[AK13] Sn3P4 in P-43m, No. 215 (remark: doubtful): mean electron mass = 0.29 electron masses
[r²SCAN] K2CaSn2S4 in C2/m, No. 12, ε_biax = +3.6% in the (100) plane, all other strains zero: calculated band gap = 1.3 eV
[rSCAN] Sc2SbBi in P63/mmc, No. 194, under biaxial strain of +1% in the (0001) plane: density of states within about 0.2 eV of the Fermi level = 0.189 states/eV per atom
[GGA-PBEsol] Cs2AgInCl6 double perovskite in Fm-3m (remark: doubtful): mean electronic relative permittivity = 4.006, long-wavelength refractive index (mean over directions) = 2.002
[GGA-PBEsol] β-MgAgSb: energy of formation = -0.2 eV per atom
[PET-OMat-S (machine-learned potential)] MoAl2 in Cmmm: bulk modulus = 138 GPa
[PET-MAD-S 1.6 (machine-learned potential)] MgZnSSe in P63mc, No. 186: mean lattice thermal conductivity at 300 K = 15.27 W/(m K), lattice thermal conductivity across the c axis at 300 K = 17.68 W/(m K), lattice thermal conductivity along the c axis at 300 K = 10.45 W/(m K), mean lattice thermal conductivity at 300 K with a single isotope of each element = 16.09 W/(m K)
[HSE] PbMgSnS3 in Imm2, No. 44: calculated band gap = 0.7 eV